Calculated properties

rutile SnO2 in P4_2/mnm, tetragonal, Ru(Sn) defect, charge 0, spin 1, about D2h symmetry, nucleus: O with 3 Sn at 2.05 to 2.06 Å, 3.81 Å from the atom with the most spin, mean of 4 alike by r2SCAN on HSE06 geometries => quadrupole coupling eQVzz/h of ¹⁷O 6.28 MHz, net spin on the atom (in its Voronoi cell) 0.002 electrons
ferroelectric t-PbTiO3(001) (P4mm) between (001)-oriented iron plates with no voltage across them, 17 cation planes thick, ending in TiO2, bcc Fe strained to fit the film, abrupt single-domain model by r2SCAN+rVV10 (remark: this method missed its lab check; carriers spilled into the film in r2SCAN+rVV10, so barriers and fields reflect a pinned band edge, not the interface; electrons in the film probably pin an interface's barrier; includes any change in the interface's bonding) => change in the electron barrier on polarization switching (pointing away from the electrode minus toward it) 0.42 eV
hydroxylated α-Al2O3(0001), with 15.3 bridging OH per nm², band of the bend of OH bonded to three Al (the higher in wavenumber of 2 such; one mode per cell) at the reacting site after the step O-SiMe3* + Al2Me6 → O-Al2Me5* + SiMe4 (earlier: SiMe3(NMe2) binds at O-H and loses NMe2 as HNMe2), 1.4 nm² cell by PBEsol (remark: such values missed their lab check in r2SCAN+rVV10; the product may have lower forms) => harmonic wavenumber 1250 cm-1
4H-SiC in P63mc, Al on Si's site next to vanadium (V, which isn't a vacancy) on Si's site, 4H polytype, charge -1, spin 1/2, on the hexagonal site of Si and the quasi-cubic site of Si, about Cs symmetry, nucleus: C with 3 Si at 1.86 to 1.88 Å and 1 V at 1.98 Å, 1.98 Å from the atom with the most spin by DD-PBE0 on HSE06 geometries => isotropic ¹³C hyperfine coupling a -16.6 MHz, axial ¹³C hyperfine coupling b (A∥ = a + 2b) -0.88 MHz, net spin on the atom (in its Voronoi cell) -0.008 electrons
(0001) face of beta-Si3N4 carrying 6.0 OH sites and 6.0 NH sites per nm², band of the symmetric Hf-Cl stretch of Cl bonded to Hf (one mode per cell) at the reacting site after the step O-H* + HfCl4 → O-HfCl3* + HCl, 1.5 nm² cell by rev-vdW-DF2 (remark: the product may have lower forms) => mean length of the stretching bonds 2.333 Å
Si0.5Ge0.5(100)-(2×1) slab with every dimer atom bonded to a single F, etch step (*Si)GeF3 + F2(g) → *SiF + GeF4(g) (F2 breaking the last Ge-Si back bond; once the site has reacted with 2 F2), at a site where one Ge atom starts bonded to F at 1.70, F at 1.74, F at 1.75, Si at 2.38 Å, 1.22 nm² cell by RPBE//r2SCAN+rVV10 (remark: not checked against measurements; one random arrangement of the alloy) => adsorption energy before reaction (negative if bound) 0.19 eV
β-Ga2O3 (C2/m) with Ta on 4.17% of the Ga sites (1.6×10²¹ cm⁻³), periodic array of neutral dopants, site beside 6 O, at the undoped r2SCAN lattice, a competing form, moved to the site beside 4 O, site symmetry m by r²SCAN (remark: not checked against measurements) => energy relative to the preferred form with site symmetry m 0.75 eV, mean nearest-neighbor distance of Ta 1.943 Å, shortest nearest-neighbor distance of Ta 1.876 Å, longest nearest-neighbor distance of Ta 1.989 Å, displacement of Ta from the lattice site 0.47 Å, magnetic moment per dopant 0.99 μB
MnCl2(10-14) surface, reaction Mn(HCOO)* + Cl* + HCOOH(g) → Mn(HCOO)2* + HCl(g) at a top Mn atom (originally bonded to 5 Cl), 1.58 nm² cell by ωB97M-V//r2SCAN+rVV10 (remark: not checked against measurements) => reaction energy of the ligand's uptake 0.11 eV
amorphous In-Ga-Zn oxide (In:Ga:Zn = 1:4:1), Ga atom (bonded to 6 O; 3.77 Å from the defect) at interstitial H (charge +1; as a hydroxyl; nearest metals Ga at 2.5 Å, Ga at 2.6 Å, Ga at 2.6 Å, Ga at 3.1 Å and Ga at 3.2 Å) by r²SCAN (remark: not checked against measurements; a learned potential made the glass; without the cell's charged background, about 0.2 eV higher per unit of positive charge; with the core hole its sign may differ) => initial-state Ga 1s binding-energy shift (relative to its element's mean in the defect-free film) 0.04 eV, initial-state Ga 1s binding-energy shift (relative to the same atom without the defect) 0.13 eV
fcc Cu bicrystal with Σ9 (114)[1-10] symmetric tilt grain boundaries, pulled along its normal at 0 K with the lateral lattice held, 54-site bicrystal 2.5 Å across at its narrowest with boundaries 12 Å apart, 450 eV cutoff by RPBE (remark: not checked against measurements; a lower structure of the boundary may exist; the cell's two boundaries interact; a rearranged structure's, as it gave way in part first, so it may depend much on the loading steps; usually a few % past an instability) => ideal tensile strength (the highest normal stress) 13.8 GPa
hydroxylated α-cristobalite SiO2(101) (single silanols, 4.9 OH/nm²), band of the O-H stretch of OH bonded to Sn (3 modes per cell) at the reacting site before the step Sn-O-H* + HfCl4 → Sn-O-HfCl3* + HCl (earlier: SnCl4 binds at O-H and loses Cl as HCl, then H2O replaces the grafted group's Cl with OH, releasing HCl (three times)), 1.6 nm² cell by PBEsol => mean length of the stretching bonds 0.975 Å
cubic Y2O3, Si(Y) defect, on the Y site with 6 O neighbours at a mean 2.28 Å, net spin 0 μB at charge -1 and 1 μB at charge -2, in a metastable form at charge -1 by HSE06 (remark: it has rearranged away from the named sites; such values missed their lab check) => relaxation energy (charge -1, from the geometry of charge -2) 1.06 eV, Huang Rhys factor (charge -1, from the geometry of charge -2) 28, effective phonon energy (charge -1, along the -1/-2 configuration coordinate) 32 meV, relaxation energy (charge -2, from the geometry of charge -1) 1.05 eV, Huang Rhys factor (charge -2, from the geometry of charge -1) 27, effective phonon energy (charge -2, along the -1/-2 configuration coordinate) 33 meV